Simulation summary

ωB97M-V//r2SCAN+rVV10 run on SiH(NMe2)3 adsorbed on amorphous SiO2 with 4.1 OH per nm², coverage 0.69 per nm², intact (remark: the same calculation in r2SCAN+rVV10 missed its lab check; one small patch, and a learned potential made the glass; the surface is metastable, as it has a lower form) finished: adsorption energy (negative if bound) = -1.24 eV
rev-vdW-DF2//r2SCAN+rVV10 run on SiMe3(NMe2) adsorbed on Si(110), with one H on each top Si atom, molecularly adsorbed at 0.80 per nm² (remark: not checked against measurements) finished: adsorption energy (negative if bound) = -0.44 eV
RPBE-D3//r2SCAN+rVV10 run on H2O on bare alpha-Al2O3(0001), molecularly adsorbed at 0.73 per nm² finished: adsorption energy (negative if bound) = -1.16 eV